DFT results

[PBE+U] rhombohedral BiCrO₃ (space group R32): magnetization M = 0.60 Bohr magnetons per atom; vs observed: BiCrO3 (C2/c): saturation moment per atom 0.01 μB (in a saturating field, approximate weak net moment of antiferromagnet, below 120 K)